Formula & Space group & System & Method & Remark & Surface energy [J/m²] \\
\hline
(100)-oriented Sr2HfSnO6 surface & I4/m & film thickness 11.5 Å & r²SCAN & - & 1.38 \\
(110)-oriented CsRbSnBr6 surface & F-43m & film thickness 11.8 Å & PBE+D3(BJ) & doubtful: it includes the strain energy of another functional's geometry & 0.21 \\